Task: estimate the r2SCAN+rVV10 result for a surface Si atom (bonded to H and 2 Si, and to F of the adsorbate; 1.6 Å below the adsorbate-free surface's top heavy atom) beside reacted F2 (split into 2 × F (on Si)) on Si(100)-2×1 surface saturated with H–Si–Si–NH2 dimers, all oriented the same way within a row (adsorbed at a surface density of 0.85 × 10¹⁴ per cm²) (remark: other products may be lower).
Answer: r(Si-H) 1.50 Å, bonded Si–Si distance 2.35 Å and r(Si_surf–F_ads) 1.61 Å